Simulation summary

At the r2SCAN meta-GGA level, InP (F-43m) with Be on 1.56% of the In sites (3.1×10²⁰ cm⁻³) (periodic array of neutral dopants, at the undoped r2SCAN+rVV10 lattice, no spin-orbit coupling) (remark: the same calculation in HSE06 missed its lab check) shows an increase in the optical gap ΔEg,opt of 0.215 eV, an optical effective mass of holes m*_opt of 0.505 mₑ and an intraband plasma frequency of 0.915 eV.

At the HSE06 on r²SCAN geometries level, InP (F-43m) with Sn replacing 3.7% of the In atoms (7.3×10²⁰ cm⁻³) (ordered neutral dopants, r2SCAN+rVV10 lattice parameters of the pristine host, spin-orbit coupling neglected) (remark: this method missed its lab check) shows a Burstein–Moss shift of the undoped host at the same electron concentration in the rigid-band approximation of 1.114 eV, an electron optical mass (pristine host, rigid-band model, same carrier concentration) of 0.273 mₑ and an unscreened plasma frequency ħω_p (rigid-band model of the undoped host, same electron density) of 1.92 eV.

According to r2SCAN meta-GGA, GaAs (F-43m) with Zn on 1.56% of the Ga sites (3.4×10²⁰ cm⁻³) (periodic array of neutral dopants, at the undoped r2SCAN lattice, no spin-orbit coupling) (remark: the same calculation in HSE06 missed its lab check) has an increase in the optical gap ΔEg,opt of 0.265 eV, an optical effective mass of holes m*_opt of 0.403 mₑ and an intraband plasma frequency of 1.08 eV.

According to HSE06 on r²SCAN geometries, GaAs (F-43m) with Be replacing 3.12% of the Ga atoms (6.9×10²⁰ cm⁻³) (periodic neutral impurities, r2SCAN lattice of the undoped host, spin-orbit coupling neglected) (remark: this method missed its lab check) has an increase in the optical gap ΔEg,opt of 0.440 eV, an optical effective mass of holes m*_opt of 0.405 mₑ and an intraband plasma frequency of 1.53 eV.

According to HSE06 on r²SCAN geometries, GaN (P63mc) with Te on 2.78% of the N sites (1.2×10²¹ cm⁻³) (periodic array of neutral dopants, at the undoped r2SCAN lattice, no spin-orbit coupling) (remark: this method missed its lab check) has a Burstein–Moss shift of the undoped host at the same electron concentration in the rigid-band approximation of 1.528 eV, an electron optical mass (pristine host, rigid-band model, same carrier concentration) of 0.446 mₑ and an unscreened plasma frequency ħω_p (rigid-band model of the undoped host, same electron density) of 1.94 eV.

At the HSE06 on r²SCAN geometries level, ZnO (P63mc) with H on 2.78% of the O sites (1.2×10²¹ cm⁻³) (periodic array of neutral dopants, at the undoped r2SCAN lattice, site symmetry 3m, no spin-orbit coupling) (remark: this method missed its lab check; another form is close in energy, and other methods may prefer it) shows a Burstein–Moss shift of the undoped host at the same electron concentration in the rigid-band approximation of 1.320 eV, an electron optical mass (pristine host, rigid-band model, same carrier concentration) of 0.447 mₑ and an unscreened plasma frequency ħω_p (rigid-band model of the undoped host, same electron density) of 1.90 eV.

At the LAK on r²SCAN geometries level, InGaZnO4 (R3m) with Sb on 11.1% of the Zn sites (1.4×10²¹ cm⁻³) (crystal with Ga and Zn in separate layers, periodic array of neutral dopants, at the undoped r2SCAN lattice, no spin-orbit coupling) (remark: the same calculation in HSE06 missed its lab check) shows a Burstein–Moss shift of the undoped host at the same electron concentration in the rigid-band approximation of 1.323 eV, an electron optical mass (pristine host, rigid-band model, same carrier concentration) of 0.466 mₑ and an unscreened plasma frequency ħω_p (rigid-band model of the undoped host, same electron density) of 2.01 eV.

According to r2SCAN meta-GGA, InAs (F-43m) with Ge on 3.7% of the In sites (6.6×10²⁰ cm⁻³) (periodic array of neutral dopants, at the undoped r2SCAN+rVV10 lattice, no spin-orbit coupling) (remark: the same calculation in HSE06 missed its lab check; the sampled k-points may miss some valleys) has an upward shift of the absorption onset energy (pristine host, same electron density, uniform neutralising background) of 1.438 eV, an optical effective mass of the undoped host with the same number of electrons added in a jellium background of 0.238 mₑ and an unscreened ħω_p (undoped host, same electron count, jellium background) of 1.95 eV.

According to LAK on r²SCAN geometries, ZnO (P63mc) with Lu on 6.25% of the Zn sites (2.6×10²¹ cm⁻³) (periodic array of neutral dopants, at the undoped r2SCAN lattice, no spin-orbit coupling) (remark: the same calculation in HSE06 missed its lab check) has a Burstein–Moss shift of the undoped host at the same electron concentration in the rigid-band approximation of 1.965 eV, an electron optical mass (pristine host, rigid-band model, same carrier concentration) of 0.579 mₑ and an unscreened plasma frequency ħω_p (rigid-band model of the undoped host, same electron density) of 2.51 eV.

According to LAK on r²SCAN geometries, Si-substituted GaAs (F-43m, Ga-site dopant fraction 6.25%, dopant concentration 1.4×10²¹ cm⁻³) (periodic neutral impurities, r2SCAN lattice of the undoped host, spin-orbit coupling neglected) (remark: the same calculation in HSE06 missed its lab check; the sampled k-points may miss some valleys) has an upward shift of the absorption onset energy (pristine host, same electron density, uniform neutralising background) of 0.743 eV, an optical effective mass of the undoped host with the same number of electrons added in a jellium background of 0.248 mₑ and an unscreened ħω_p (undoped host, same electron count, jellium background) of 2.76 eV.

According to r2SCAN meta-GGA, Ge-substituted GaAs (F-43m, Ga-site dopant fraction 6.25%, dopant concentration 1.4×10²¹ cm⁻³) (periodic neutral impurities, r2SCAN lattice of the undoped host, spin-orbit coupling neglected) (remark: the same calculation in HSE06 missed its lab check) has a Burstein–Moss shift of the undoped host at the same electron concentration in the rigid-band approximation of 0.962 eV, an electron optical mass (pristine host, rigid-band model, same carrier concentration) of 0.234 mₑ and an unscreened plasma frequency ħω_p (rigid-band model of the undoped host, same electron density) of 2.84 eV.

At the r2SCAN meta-GGA level, GaN (hexagonal, P63mc) with 2.78% Sn occupancy on the Ga site (1.2×10²¹ cm⁻³) (periodic neutral impurities, r2SCAN lattice of the undoped host, spin-orbit coupling neglected) (remark: the same calculation in HSE06 missed its lab check) shows a Burstein–Moss shift of the undoped host at the same electron concentration in the rigid-band approximation of 1.526 eV, an electron optical mass (pristine host, rigid-band model, same carrier concentration) of 0.463 mₑ and an unscreened plasma frequency ħω_p (rigid-band model of the undoped host, same electron density) of 1.91 eV.

At the TASK on r²SCAN geometries level, InP (F-43m) with Cd replacing 3.12% of the In atoms (6.1×10²⁰ cm⁻³) (ordered neutral dopants, r2SCAN+rVV10 lattice parameters of the pristine host, spin-orbit coupling neglected) (remark: the same calculation in HSE06 missed its lab check) shows an increase in the optical gap ΔEg,opt (undoped host, rigid bands, equal hole density) of 0.329 eV, an optical hole mass with EF shifted rigidly in the undoped host bands to give the same hole count of 0.497 mₑ and an unscreened plasma energy Ep for an equal density of holes in the frozen band structure of the undoped crystal of 1.30 eV.

At the LAK on r²SCAN geometries level, InP (F-43m) with Te on 1.56% of the P sites (3.1×10²⁰ cm⁻³) (periodic array of neutral dopants, at the undoped r2SCAN+rVV10 lattice, no spin-orbit coupling) (remark: the same calculation in HSE06 missed its lab check) shows a Burstein–Moss shift of the undoped host at the same electron concentration in the rigid-band approximation of 0.810 eV, an electron optical mass (pristine host, rigid-band model, same carrier concentration) of 0.280 mₑ and an unscreened plasma frequency ħω_p (rigid-band model of the undoped host, same electron density) of 1.23 eV.

According to HSE06 on r²SCAN geometries, Ta-doped In₂O₃ (Ia-3, 6.25% of In sites substituted, 1.9×10²¹ cm⁻³) (dopants: neutral and periodic, site neighbors: 6 O, lattice: undoped r2SCAN, site symmetry: 2, SOC: off) (remark: this method missed its lab check; another form is close in energy, and other methods may prefer it) has a Burstein–Moss shift of the undoped host at the same electron concentration in the rigid-band approximation of 2.383 eV, an electron optical mass (pristine host, rigid-band model, same carrier concentration) of 0.688 mₑ and an unscreened plasma frequency ħω_p (rigid-band model of the undoped host, same electron density) of 2.77 eV.

According to TASK on r²SCAN geometries, GaN (space group P63mc) with 2.08% O occupancy of the N sites (9.2×10²⁰ O atoms per cm³) (periodic neutral impurities, r2SCAN lattice of the undoped host, spin-orbit coupling neglected) (remark: the same calculation in HSE06 missed its lab check) has a Burstein–Moss shift of the undoped host at the same electron concentration in the rigid-band approximation of 1.313 eV, an electron optical mass (pristine host, rigid-band model, same carrier concentration) of 0.406 mₑ and an unscreened plasma frequency ħω_p (rigid-band model of the undoped host, same electron density) of 1.76 eV.

At the r2SCAN meta-GGA level, GaAs (F-43m) with Ge on 3.7% of the As sites (8.1×10²⁰ cm⁻³) (periodic array of neutral dopants, at the undoped r2SCAN lattice, no spin-orbit coupling) (remark: the same calculation in HSE06 missed its lab check) shows an increase in the optical gap ΔEg,opt of 0.387 eV, an optical effective mass of holes m*_opt of 0.411 mₑ and an intraband plasma frequency of 1.65 eV.

At the TASK on r²SCAN geometries level, InGaZnO4 (R3m) with Nb on 11.1% of the Zn sites (1.4×10²¹ cm⁻³) (crystal with Ga and Zn in separate layers, periodic array of neutral dopants, at the undoped r2SCAN lattice, no spin-orbit coupling) (remark: the same calculation in HSE06 missed its lab check) shows a Burstein–Moss shift of the undoped host at the same electron concentration in the rigid-band approximation of 1.265 eV, an electron optical mass (pristine host, rigid-band model, same carrier concentration) of 0.476 mₑ and an unscreened plasma frequency ħω_p (rigid-band model of the undoped host, same electron density) of 1.99 eV.

According to LAK on r²SCAN geometries, H-substituted SnO₂ (P42/mnm, 1.56% of the O sublattice, dopant concentration 8.6×10²⁰ cm⁻³) (periodic neutral impurities, r2SCAN lattice of the undoped host, spin-orbit coupling neglected) (remark: the same calculation in HSE06 missed its lab check) has a Burstein–Moss shift of the undoped host at the same electron concentration in the rigid-band approximation of 1.238 eV, an electron optical mass (pristine host, rigid-band model, same carrier concentration) of 0.381 mₑ and an unscreened plasma frequency ħω_p (rigid-band model of the undoped host, same electron density) of 1.77 eV.

At the TASK on r²SCAN geometries level, rhombohedral (R3m) InGaZnO₄ in which 1.56% of the O is replaced by H ([H] = 7.7×10²⁰ cm⁻³) (crystal with Ga and Zn in separate layers, periodic array of neutral dopants, site beside 1 Ga and 3 Zn, at the undoped r2SCAN lattice, no spin-orbit coupling) (remark: the same calculation in HSE06 missed its lab check) shows a Burstein–Moss shift of the undoped host at the same electron concentration in the rigid-band approximation of 0.922 eV, an electron optical mass (pristine host, rigid-band model, same carrier concentration) of 0.402 mₑ and an unscreened plasma frequency ħω_p (rigid-band model of the undoped host, same electron density) of 1.62 eV.

According to HSE06 on r²SCAN geometries, Ge:In (Fd-3m, [In] = 6.8×10²⁰ cm⁻³, 1.56% of Ge sites) (neutral dopants on a regular lattice, r2SCAN cell of the dopant-free crystal, SOC off, L valley used for the CBM) (remark: this method missed its lab check) has an increase in the optical gap ΔEg,opt of 0.496 eV, an optical effective mass of holes m*_opt of 0.291 mₑ and an intraband plasma frequency of 1.80 eV.

According to r2SCAN meta-GGA, GaAs (F-43m) with Sn replacing 3.7% of the Ga atoms (8.1×10²⁰ cm⁻³) (periodic neutral impurities, r2SCAN lattice of the undoped host, spin-orbit coupling neglected) (remark: the same calculation in HSE06 missed its lab check) has a Burstein–Moss shift of the undoped host at the same electron concentration in the rigid-band approximation of 0.826 eV, an electron optical mass (pristine host, rigid-band model, same carrier concentration) of 0.204 mₑ and an unscreened plasma frequency ħω_p (rigid-band model of the undoped host, same electron density) of 2.34 eV.

According to HSE06 on r²SCAN geometries, diamond-cubic Ge (Fd-3m) with 3.12% of its atoms replaced by Bi (1.4×10²¹ cm⁻³) (neutral dopants on a regular lattice, r2SCAN cell of the dopant-free crystal, SOC off, L valley used for the CBM) (remark: this method missed its lab check; the sampled k-points may miss some valleys) has an upward shift of the absorption onset energy (pristine host, same electron density, uniform neutralising background) of 0.553 eV, an optical effective mass of the undoped host with the same number of electrons added in a jellium background of 0.201 mₑ and an unscreened ħω_p (undoped host, same electron count, jellium background) of 3.07 eV.

At the r2SCAN meta-GGA level, InP (F-43m) with Mg replacing 3.7% of the In atoms (7.3×10²⁰ cm⁻³) (ordered neutral dopants, r2SCAN+rVV10 lattice parameters of the pristine host, spin-orbit coupling neglected) (remark: the same calculation in HSE06 missed its lab check) shows an increase in the optical gap ΔEg,opt (undoped host, rigid bands, equal hole density) of 0.359 eV, an optical hole mass with EF shifted rigidly in the undoped host bands to give the same hole count of 0.517 mₑ and an unscreened plasma energy Ep for an equal density of holes in the frozen band structure of the undoped crystal of 1.39 eV.